r2SCAN+rVV10 gives the etch step (*O)2SiF2 + CF3(g) → (*O)SiF2(CF3) + *O• (CF3• breaking the Si-O back bond, from the Si side; once the site has reacted with 1 HF) on α-cristobalite SiO2(101) with 4.9 F per nm² (1.63 nm² cell) (remark: so low a frequency is only rough) a lower bound on the magnitude of the TS imaginary frequency of 182 cm-1.
r2SCAN+rVV10 predicts that the etch step (*Si)Si(OH)3 + HF(g) → *SiH + SiF(OH)3(g) (HF breaking the last Si-Si back bond; once the site has reacted with 2 H2O) on slab of Si(110) whose top-layer atoms are each capped with one H (1.25 nm² cell) (remark: so low a frequency is only rough) has a lower bound on the magnitude of the TS imaginary frequency of 129 cm-1.